Simulation summary

GaTeI in Pnnm
functional: r2SCAN+D4
barrier to sliding: 1.19 meV/Å²